Simulation summary

Si30B8O72 glass (a borosilicate with cation ratio B:Si = 4:15), reaction Si-O + HF → Si-F + H-O of one molecule with one Si-O bond, at the bond giving the lowest saddle point located / r²SCAN on r²SCAN+rVV10 geometries (remark: barely checked against measurements; the glass is a bond-switching model; probably about 0.2 eV too low, to judge by coupled cluster on molecules) / barrier height from the molecule's lowest-energy configuration adjacent to the bond: 1.11 eV
Ga2O3 in the amorphous phase, O atom (bonded to 3 Ga; to 4 Ga without the defect; 3.76 Å from the defect) at an O vacancy (charge 0; the missing O was bonded to 3 Ga; nearest metals Ga at 1.7 Å, Ga at 1.9 Å, Ga at 3.1 Å, Ga at 3.2 Å and Ga at 3.7 Å) / DFT-r2SCAN (remark: such values missed their lab check; a learned potential made the glass; includes a lasting rearrangement of the glass) / ¹⁷O QCC (C_Q): 3.75 MHz / EFG tensor asymmetry: 0.61